Simulation summary

HSE06 run on TaP (tantalum monophosphide) (I4₁md, no. 109), point defect Mn_Ta, site fraction 1/18 (remark: doubtful: the moment doesn't fit the electron count, so bands are partly filled on this k-mesh) finished: computed electronic gap between occupied and empty levels = 0.000 eV, total spin magnetic moment of the cell = 2.5 Bohr magnetons, largest local magnetic moment (spin contribution) = 3.856 Bohr magnetons
r²SCAN run on In₅Ga₂As₇ (Cm, no. 8), point defect Ge_Ga (site 1 of 2), site fraction 1/6 finished: computed electronic gap between occupied and empty levels = 0.000 eV
PBEsol run on CuCoNiO₄ (Imma, no. 74), point defect N_O (next to 1 Co, 1 Cu and 2 Ni), site fraction 1/16 finished: computed electronic gap between occupied and empty levels = 0.000 eV
GFN1-xTB (tight binding) run on ordered Ge₀.₄Si₀.₆ (Cm, no. 8), point defect V_Ge× (site 4 of 4), periodic cell with 30 atoms finished: computed electronic gap between occupied and empty levels = 0.000 eV
HSE06 run on ordered AlP₀.₄As₀.₆ (C2, no. 5), point defect Se_As (site 1 of 2), dopant: Se, 8.33% finished: computed electronic gap between occupied and empty levels = 0.000 eV
PBEsol run on Sr₄GeS₅ (I4, no. 79), point defect V_S× (5-fold site), periodic cell with 40 atoms finished: computed electronic gap between occupied and empty levels = 0.754 eV
LDA run on InSbSe₃, point defect Ti_In in a sheet, site fraction 1/4 finished: computed electronic gap between occupied and empty levels = 0.000 eV
PBEsol run on Sr2CoTaO6 (Fm-3m), Ir substituting for Co, 1 in 4 (remark: doubtful: the cells may be in different spin or electronic states, so their differences needn't come from the stated change) finished: computed electronic gap between occupied and empty levels = 0.000 eV
r²SCAN run on Ca₂In₄O₇N (P1, no. 1), widely separated impurity pair finished: computed electronic gap between occupied and empty levels = 0.751 eV
BLYP run on Ba₂LaRuO₆ (P1̄, no. 2) (remark: not the ground state) finished: computed electronic gap between occupied and empty levels = 0.167 eV
HSE06 run on TaAs₂ (tantalum diarsenide) (C2/m, no. 12) finished: computed electronic gap between occupied and empty levels = 0.000 eV
r²SCAN run on Sr₃Al₂Ge₄ (C2/m, no. 12) finished: computed electronic gap between occupied and empty levels = 0.000 eV
HSE06 run on MgZn₃STe₃ (Pm, no. 6), point defect P_Te (next to 2 Mg and 2 Zn), site fraction 1/12 finished: computed electronic gap between occupied and empty levels = 0.000 eV
r²SCAN run on zinc-blende gallium mononitride (F4̄3m, no. 216), point defect Cr_Ga, dopant: Cr, 6.25% (remark: doubtful: the run may have ended in a false, metastable or unconverged electronic or spin state) finished: computed electronic gap between occupied and empty levels = 0.000 eV
r²SCAN run on ordered Sn₀.₃₁₂₅Ge₀.₄₃₇₅Si₀.₂₅ (P3m1, no. 156), point defect In_Sn (next to 4 Ge), site fraction 1/15 finished: computed electronic gap between occupied and empty levels = 0.000 eV
HSE06 run on Sr₂FeAs₂O₆ (C2/m, no. 12) finished: computed electronic gap between occupied and empty levels = 2.962 eV, largest local magnetic moment (spin contribution) = 3.534 Bohr magnetons
GW (G₀W₀@r2SCAN) run on MgVO₃ (Cmcm, no. 63), point defect Ti_V, site fraction 1/6 finished: computed electronic gap between occupied and empty levels = 3.790 eV
r²SCAN run on Ga3PAs2 (Pm), neutral As vacancy (site 4 of 4), 24-atom cell finished: computed electronic gap between occupied and empty levels = 0.000 eV
rVV10 run on SeS2 (P1), I substituting for S (site 1 of 4), 6.25% I finished: computed electronic gap between occupied and empty levels = 0.354 eV
LDA run on In₂Al₂PSb₃ (P1, no. 1), point defect Sn_Sb (site 2 of 3), site fraction 1/12 finished: computed electronic gap between occupied and empty levels = 0.000 eV
GFN1-xTB (tight binding) run on Ge11Si (P-4m2), neutral Ge vacancy (site 5 of 6), 48-atom cell finished: computed electronic gap between occupied and empty levels = 0.000 eV
HSE06+D3(BJ) run on Mg₂Al₂Se₃Te₂ (P3̄m1, no. 164), point defect Al_Mg×, periodic cell with 36 atoms finished: computed electronic gap between occupied and empty levels = 0.000 eV
r²SCAN run on Al3P2Sb (P-4m2), neutral Al vacancy (site 4 of 4), 48-atom cell finished: computed electronic gap between occupied and empty levels = 0.000 eV
HSE06 run on Hf4ZrSTe9, neutral Hf vacancy (site 2 of 4) in a sheet, 30-atom cell finished: computed electronic gap between occupied and empty levels = 0.000 eV
HSE06 run on SeO₂ (selenious anhydride) (Pmc2₁, no. 26), point defect Pb_Se (site 2 of 2), dopant: Pb, 6.25% finished: computed electronic gap between occupied and empty levels = 1.967 eV
PBEsol run on AgHg₂AlTe₄ (I4̄2m, no. 121), point defect Ga_Hg, site fraction 1/8 finished: computed electronic gap between occupied and empty levels = 0.000 eV
DD-r2SCANH run on GeGa₂O₄ (Ama2, no. 40), point defect Cd_Ga, site fraction 1/12 finished: computed electronic gap between occupied and empty levels = 3.368 eV, total spin magnetic moment of the cell = 1 Bohr magnetons, largest local magnetic moment (spin contribution) = 0.192 Bohr magnetons
HSE06 run on SrBeAsH (P4/nmm, no. 129), point defect As_Be×, periodic cell with 32 atoms finished: computed electronic gap between occupied and empty levels = 0.000 eV
r²SCAN run on YAlN₂ (Pna2₁, no. 33), point defect Pb_Y, site fraction 1/8 finished: computed electronic gap between occupied and empty levels = 0.338 eV
HSE06 run on In₂NAs (P1, no. 1), point defect V_In× (site 6 of 6), periodic cell with 24 atoms (remark: doubtful: the moment doesn't fit the electron count, so bands are partly filled on this k-mesh) finished: computed electronic gap between occupied and empty levels = 0.000 eV, total spin magnetic moment of the cell = 2.002 Bohr magnetons, largest local magnetic moment (spin contribution) = 0.553 Bohr magnetons
LDA run on kesterite copper zinc tin selenide, point defect S_Se, site fraction 1/20 finished: computed electronic gap between occupied and empty levels = 0.032 eV
HSE06 run on Cu₂CdSnS₄ (copper cadmium tin sulphide) (Pmn2₁, no. 31) finished: computed electronic gap between occupied and empty levels = 1.277 eV